DFT results

β1-divanadium hydride by DFT (PBE) => electronic density of states near the Fermi level (within about 0.4 eV) 0.704 states/eV per atom